DFT results

GGA-PBEsol gives HfTiB4 (space group P6/mmm, No. 191) an average linear CTE at 300 K from full quasi-harmonic PBEsol calculations of 5.0 10⁻⁶/K and a magnitude ratio of negative to positive mode contributions to the CTE at 300 K (PBEsol) of 0.0 %.

r²SCAN predicts that KZn2Sb2 (space group P-3m1, No. 164) has a mass density of 4.84 g cm⁻³, an energy relative to competing phases of 43 meV per atom, a cohesive energy (E_coh) of 2.08 eV per atom and a density of states at the Fermi level of 0.39 per eV per atom.